Computed values

Compound; System; Method; Remark; Result
amorphous InGaZnO4 with a low mass density of 5.24 g cm⁻³; O atom (bonded to 3 In and 1 Zn at 2.10 to 2.33 Å), quenched sample no. 3, free of defects; DFT (r2SCAN); "such values missed their lab check; a learned potential made the glass"; "oxygen-17 quadrupolar coupling C_Q 4.07 MHz; asymmetry η_Q of the quadrupole coupling tensor 0.19"
amorphous In-Ga-Zn-O (In:Ga:Zn = 4:2:3); O atom (bonded to 1 In and 3 Zn at 1.89 to 2.13 Å), quenched sample no. 3, free of defects; LAK on r2SCAN geometries; "such values missed their lab check; a learned potential made the glass"; oxygen-17 quadrupolar coupling C_Q -2.49 MHz